Computed values

We ran rev-vdW-DF2//r²SCAN+rVV10 on the reaction HCOOH → O2CH* + H* (by O-H scission) on clean (110) surface of tungsten (1.13 nm² cell) (remark: r2SCAN+rVV10 missed its lab check on barriers) and found that its activation barrier relative to the adsorbed state is 0.70 eV and its E$_{TS}$ relative to the separated reactants is -1.09 eV.